DFT results

Formula & Space group & Case & Functional & Bond distance r_Ga–N (bond with the largest elongation, shear strain 31.5%) [Å] \\
\hline
GaN (gallium mononitride) & P63mc & ordered alloy with Sc substituting for 1 of 6 Ga atoms, wurtzite structure, neutral Ga5ScN6 cell of symmetry P31m, in shear on (10-10) along [-12-10], other stresses relaxed & r²SCAN & 2.074 \\